Mo2Ru4CuAl [R-3m] was studied in SevenNet-l3i5 (machine-learned potential) (remark: without LO-TO splitting), where its highest zone-center phonon frequency equals 316 cm-1.